Calculated properties

formula; case; functional; remark; result
InGaZnO₄ (amorphous, quench rate = 3 K/ps); "O atom (bonded to 1 In, 1 Ga and 1 Zn; 3.93 Å from the defect) at an O vacancy (charge 0; the missing O was bonded to 2 In and 1 Zn; nearest metals In at 1.8 Å, In at 1.9 Å, Zn at 2.0 Å, Ga at 3.0 Å and Zn at 3.4 Å)"; DFT (r2SCAN); "such values missed their lab check; a learned potential made the glass"; "oxygen-17 quadrupolar coupling C_Q 4.24 MHz; EFG asymmetry parameter η 0.50"
amorphous In-Ga-Zn oxide (In:Ga:Zn = 1:3:6); "O atom (bonded to 2 Ga and 1 Zn; 2.98 Å from the defect) at an O vacancy (charge 0; the missing O was bonded to 1 Ga and 3 Zn; nearest metals Zn at 1.5 Å, Ga at 1.5 Å, Zn at 2.0 Å, Zn at 2.3 Å and Zn at 3.4 Å)"; DFT (r2SCAN); "such values missed their lab check; a learned potential made the glass"; "oxygen-17 quadrupolar coupling C_Q 4.98 MHz; EFG asymmetry parameter η 0.61"
amorphous In-Zn mixed oxide with a molar In-to-Zn ratio of 1:3; "O atom (bonded to 2 In and 2 Zn; 2.94 Å from the defect) at an O vacancy holding one H (charge -1; as H on metal; the missing O was bonded to 1 In and 3 Zn; nearest metals Zn at 1.9 Å, Zn at 2.0 Å, Zn at 2.1 Å, In at 2.1 Å and Zn at 3.0 Å)"; HSE06 on r2SCAN geometries; "such values missed their lab check; a learned potential made the glass; it may ionize in a larger cell; metals trap two of the electrons, and in HSE06 such forms are almost never as stable as charge +1"; oxygen-17 quadrupolar coupling C_Q -3.73 MHz
amorphous Ga-Zn oxide (Ga:Zn = 5:1); "O atom (bonded to 3 Ga; to 2 Ga and 1 Zn without the defect; 2.62 Å from the defect) at interstitial H (charge -1; as a hydroxyl; nearest metals Ga at 2.5 Å, Ga at 2.6 Å, Ga at 2.6 Å, Ga at 2.7 Å and Ga at 2.8 Å)"; HSE06 on r2SCAN geometries; "such values missed their lab check; a learned potential made the glass; metals trap two of the electrons, and in HSE06 such forms are almost never as stable as charge +1"; oxygen-17 quadrupolar coupling C_Q 4.47 MHz